Computed values

At the r2SCAN+U+rVV10 level, CoO2 in P-4m2 shows a density of 4.30 g/cm³, an energy above competing phases of 496 meV/atom and a states at Fermi level of 0.10 per eV per atom.
According to r²SCAN, BaCoO3 in P6_3/mmc has a density of 6.60 g/cm³, an energy above competing phases of 96 meV/atom, a cohesive energy of 5.01 eV/atom and a states at Fermi level of 0.72 per eV per atom. In experiments on BaCoO3 (BaNiO3 type, P63/mmc), the density is 6.1 g/cm³.
According to r2SCAN+rVV10, TeI2 in P-3m1 has a density of 4.80 g/cm³, an energy above competing phases of 54 meV/atom and a cohesive energy of 1.86 eV/atom.
At the r2SCAN+rVV10 level, Cs2PdCl4 in P4/mmm shows a density of 3.39 g/cm³, an energy above competing phases of 8 meV/atom and a cohesive energy of 3.30 eV/atom. As measured, it has a density of 3.39 g/cm³ (tetragonal).